LAK with a full core hole on r²SCAN geometries predicts that an O atom (neighbours Ga at 1.87 Å (which has 4 O), Zn at 1.89 Å (4 O), Zn at 1.96 Å (4 O); 2.54 Å from the defect) at an O vacancy (charge 0; the missing O was bonded to 1 In and 3 Zn; nearest metals In at 1.6 Å, Zn at 1.8 Å, Zn at 2.2 Å, Zn at 2.6 Å and In at 3.2 Å) in InGaZnO4 (amorphous) (remark: such values missed their lab check; a learned potential made the glass) has an O K-edge XAS onset shift vs. the same atom in the defect-free structure of 0.20 eV and a change in oxygen K-edge X-ray absorption centroid energy from that of the same atom without the defect of 0.14 eV. r²SCAN with half a core hole predicts that an O atom (neighbours Ga at 1.87 Å (which has 4 O), Zn at 1.96 Å (4 O), Zn at 1.99 Å (4 O), Zn at 2.12 Å (4 O); 3.94 Å from the defect) at an O vacancy (charge +2; the missing O was bonded to 2 In and 2 Zn; nearest metals In at 2.0 Å, Zn at 2.4 Å, In at 2.5 Å, Zn at 3.2 Å and Zn at 3.3 Å) in amorphous In-Ga-Zn oxide (In:Ga:Zn = 1:1:2) (remark: such values missed their lab check; a learned potential made the glass; includes a lasting rearrangement of the glass) has an O K-edge XAS onset shift vs. the same atom in the defect-free structure of 0.34 eV and a change in oxygen K-edge X-ray absorption centroid energy from that of the same atom without the defect of -0.19 eV. r²SCAN with half a core hole gives an O atom (of a hydroxyl; neighbours In at 2.27 Å (which has 6 O), In at 2.33 Å (6 O); H at 0.978 Å; 0.98 Å from the defect) at interstitial H (charge +1; as a hydroxyl; nearest metals In at 2.6 Å, In at 2.8 Å, In at 2.9 Å, In at 3.2 Å and In at 3.3 Å) in In2O3 (amorphous) (remark: such values missed their lab check; a learned potential made the glass) an O K-edge XAS onset shift vs. the same atom in the defect-free structure of 2.29 eV and a change in oxygen K-edge X-ray absorption centroid energy from that of the same atom without the defect of 1.15 eV. r²SCAN with a full core hole predicts that an O atom (neighbours In at 2.11 Å (which has 4 O), In at 2.19 Å (6 O), In at 2.27 Å (6 O), In at 2.45 Å (5 O); 2.59 Å from the defect) at an O vacancy (charge +2; the missing O was bonded to 3 In; nearest metals In at 2.3 Å, In at 2.5 Å, In at 2.6 Å, In at 2.6 Å and Ga at 3.5 Å) in a-InGaO (In:Ga = 3:1) (remark: such values missed their lab check; a learned potential made the glass) has an O K-edge XAS onset shift vs. the same atom in the defect-free structure of -0.65 eV and a change in oxygen K-edge X-ray absorption centroid energy from that of the same atom without the defect of -0.34 eV. r²SCAN with half a core hole predicts that an O atom (of a hydroxyl; neighbours Zn at 1.94 Å (which has 4 O), Zn at 1.98 Å (4 O), Zn at 2.16 Å (4 O); H at 0.998 Å; 1.0 Å from the defect) at interstitial H (charge +1; as a hydroxyl; nearest metals Zn at 2.2 Å, Zn at 2.4 Å, Ga at 2.4 Å, Zn at 2.5 Å and Zn at 2.5 Å) in amorphous In-Ga-Zn oxide (In:Ga:Zn = 1:3:2) (remark: such values missed their lab check; a learned potential made the glass) has an O K-edge XAS onset shift vs. the same atom in the defect-free structure of 1.68 eV and a change in oxygen K-edge X-ray absorption centroid energy from that of the same atom without the defect of 1.16 eV. r²SCAN with half a core hole gives an O atom (of a hydroxyl; neighbours Zn at 2.25 Å (which has 5 O), In at 2.33 Å (6 O), In at 2.48 Å (5 O); H at 0.969 Å; 0.97 Å from the defect) at interstitial H (charge +1; as a hydroxyl; nearest metals Zn at 2.6 Å, In at 2.8 Å, Zn at 2.8 Å, In at 2.9 Å and Ga at 3.0 Å) in amorphous oxide with a metal composition of In:Ga:Zn = 5:1:3 (remark: such values missed their lab check; a learned potential made the glass; includes a lasting rearrangement of the glass) an O K-edge XAS onset shift vs. the same atom in the defect-free structure of 2.32 eV and a change in oxygen K-edge X-ray absorption centroid energy from that of the same atom without the defect of 1.27 eV. r²SCAN with a full core hole gives an O atom (neighbours Ga at 1.87 Å (which has 4 O), Ga at 1.90 Å (4 O), Ga at 1.92 Å (4 O); 2.81 Å from the defect) at an O vacancy (charge 0; the missing O was bonded to 3 Ga; nearest metals Ga at 1.5 Å, Ga at 1.6 Å, Ga at 2.2 Å, Ga at 3.4 Å and Ga at 3.5 Å) in Ga2O3 (amorphous) (remark: such values missed their lab check; a learned potential made the glass) an O K-edge XAS onset shift vs. the same atom in the defect-free structure of 0.14 eV and a change in oxygen K-edge X-ray absorption centroid energy from that of the same atom without the defect of -0.02 eV. r²SCAN with a full core hole gives an O atom (neighbours Zn at 1.95 Å (which has 4 O), Zn at 1.97 Å (3 O), Zn at 2.00 Å (4 O), In at 2.30 Å (5 O); 1.88 Å from the defect) at an O vacancy (charge +2; the missing O was bonded to 1 In and 3 Zn; nearest metals In at 2.0 Å, Zn at 2.4 Å, Zn at 2.4 Å, Zn at 2.5 Å and Zn at 3.1 Å) in amorphous oxide with a metal composition of In:Ga:Zn = 1:1:4 (remark: such values missed their lab check; a learned potential made the glass) an O K-edge XAS onset shift vs. the same atom in the defect-free structure of -0.27 eV and a change in oxygen K-edge X-ray absorption centroid energy from that of the same atom without the defect of 0.00 eV. r²SCAN with a full core hole gives an O atom (neighbours Zn at 1.96 Å (which has 4 O), In at 2.03 Å (5 O), In at 2.13 Å (5 O); 2.53 Å from the defect) at an O vacancy (charge +2; the missing O was bonded to 4 In; nearest metals In at 2.1 Å, In at 2.3 Å, In at 2.6 Å, In at 2.7 Å and Zn at 3.0 Å) in a-InZnO (In:Zn = 1:1) (remark: such values missed their lab check; a learned potential made the glass; includes a lasting rearrangement of the glass) an O K-edge XAS onset shift vs. the same atom in the defect-free structure of -0.78 eV and a change in oxygen K-edge X-ray absorption centroid energy from that of the same atom without the defect of -0.11 eV. r²SCAN with a full core hole gives an O atom (neighbours Zn at 1.93 Å (which has 4 O), In at 2.09 Å (4 O), In at 2.29 Å (5 O), Zn at 2.42 Å (5 O); 2.71 Å from the defect) at an O vacancy (charge +2; the missing O was bonded to 2 In and 1 Ga; nearest metals In at 2.2 Å, Ga at 2.7 Å, Zn at 2.7 Å, In at 2.7 Å and Zn at 3.0 Å) in amorphous oxide with a metal composition of In:Ga:Zn = 2:1:1 (remark: such values missed their lab check; a learned potential made the glass) an O K-edge XAS onset shift vs. the same atom in the defect-free structure of -1.05 eV and a change in oxygen K-edge X-ray absorption centroid energy from that of the same atom without the defect of 0.03 eV. LAK with a full core hole on r²SCAN geometries predicts that an O atom (neighbours Zn at 1.92 Å (which has 3 O), Zn at 2.05 Å (4 O), Zn at 2.06 Å (4 O), In at 2.18 Å (5 O); 2.78 Å from the defect) at an O vacancy (charge +2; the missing O was bonded to 4 Zn; nearest metals Zn at 2.4 Å, Zn at 2.5 Å, Zn at 2.5 Å, Zn at 2.6 Å and Zn at 2.8 Å) in a-InZnO (In:Zn = 1:3) (remark: such values missed their lab check; a learned potential made the glass) has an O K-edge XAS onset shift vs. the same atom in the defect-free structure of 0.09 eV and a change in oxygen K-edge X-ray absorption centroid energy from that of the same atom without the defect of -0.15 eV.